Computed values

HSE06+D3 gives ZrAt2 [P63/mmc] a calculated band-gap energy of 0.5 eV.